Simulation summary

At the scalar-relativistic r2SCAN level, an isolated neutral Se–Tl atom pair (lowest unrestricted SCF solution located) shows an expectation value of S² (0.35 Å apart) of 0.75, an expectation value of S² (0.4 Å apart) of 1.75, an expectation value of S² (0.45 Å apart) of 3.77, an expectation value of S² (0.5 Å apart) of 0.82, an expectation value of S² (0.6 Å apart) of 0.76 and an expectation value of S² (0.7 Å apart) of 0.76.

According to scalar-relativistic r2SCAN, an isolated pair of neutral Sr atoms (lowest electronic state found, spin-unrestricted) has an expectation value of S² (2.2 Å apart) of 2.03, an expectation value of S² (2.4 Å apart) of 2.07, an expectation value of S² (2.6 Å apart) of 2.11, an expectation value of S² (2.8 Å apart) of 2.14, an expectation value of S² (3 Å apart) of 1.15 and an expectation value of S² (3.25 Å apart) of 1.16.

According to scalar-relativistic r2SCAN, an isolated neutral Sc–Sb atom pair (lowest unrestricted SCF solution located) has an expectation value of S² (0.6 Å apart) of 2.01, an expectation value of S² (0.7 Å apart) of 2.01, an expectation value of S² (0.8 Å apart) of 2.01, an expectation value of S² (0.9 Å apart) of 2.00, an expectation value of S² (1 Å apart) of 2.01 and an expectation value of S² (1.1 Å apart) of 2.01.

According to scalar-relativistic r2SCAN, an isolated neutral Cd–Tl atom pair (lowest unrestricted SCF solution located) has an expectation value of S² (2.6 Å apart) of 0.76 and an expectation value of S² (2.8 Å apart) of 0.76.

At the scalar-relativistic r2SCAN level, an isolated neutral O–Ga atom pair (lowest unrestricted SCF solution located) shows an expectation value of S² (0.125 Å apart) of 0.75, an expectation value of S² (0.15 Å apart) of 0.75, an expectation value of S² (0.2 Å apart) of 0.75, an expectation value of S² (0.25 Å apart) of 0.75, an expectation value of S² (0.3 Å apart) of 0.75 and an expectation value of S² (0.35 Å apart) of 0.75.

At the scalar-relativistic r2SCAN level, an isolated neutral Be–Ar atom pair (lowest unrestricted SCF solution located) shows an expectation value of S² (3.5 Å apart) of 0.00.

According to scalar-relativistic r2SCAN, an isolated neutral Sb–Os atom pair (lowest unrestricted SCF solution located) has an expectation value of S² (0.9 Å apart) of 0.76, an expectation value of S² (1 Å apart) of 0.76, an expectation value of S² (1.1 Å apart) of 0.76, an expectation value of S² (1.2 Å apart) of 0.76, an expectation value of S² (1.3 Å apart) of 0.75 and an expectation value of S² (1.4 Å apart) of 0.76.

According to scalar-relativistic r2SCAN, an isolated neutral B–Sr atom pair (lowest unrestricted SCF solution located) has an expectation value of S² (1.5 Å apart) of 0.77, an expectation value of S² (1.6 Å apart) of 0.77, an expectation value of S² (1.8 Å apart) of 3.76, an expectation value of S² (2 Å apart) of 3.76 and an expectation value of S² (2.2 Å apart) of 3.76.

At the scalar-relativistic r2SCAN level, an isolated neutral Ar–Nb atom pair (lowest unrestricted SCF solution located) shows an expectation value of S² (1.2 Å apart) of 8.76, an expectation value of S² (1.3 Å apart) of 3.76, an expectation value of S² (1.4 Å apart) of 8.75, an expectation value of S² (1.5 Å apart) of 8.75, an expectation value of S² (1.6 Å apart) of 8.76 and an expectation value of S² (1.8 Å apart) of 8.75.

At the scalar-relativistic r2SCAN level, an isolated neutral N–S atom pair (lowest unrestricted SCF solution located) shows an expectation value of S² (0.1 Å apart) of 3.75, an expectation value of S² (0.125 Å apart) of 3.75, an expectation value of S² (0.15 Å apart) of 3.75, an expectation value of S² (0.2 Å apart) of 0.76, an expectation value of S² (0.25 Å apart) of 0.76 and an expectation value of S² (0.3 Å apart) of 0.76.

According to scalar-relativistic r2SCAN, an isolated pair of neutral Cl and Ar atoms (lowest electronic state found, spin-unrestricted) has an expectation value of S² (0.15 Å apart) of 3.75, an expectation value of S² (0.2 Å apart) of 3.75, an expectation value of S² (0.25 Å apart) of 3.75, an expectation value of S² (0.3 Å apart) of 3.75, an expectation value of S² (0.35 Å apart) of 0.75 and an expectation value of S² (0.4 Å apart) of 0.75.

According to scalar-relativistic r2SCAN, an isolated neutral Zn–Xe atom pair (lowest unrestricted SCF solution located) has an expectation value of S² (3.5 Å apart) of 0.00 and an expectation value of S² (3.75 Å apart) of 0.00.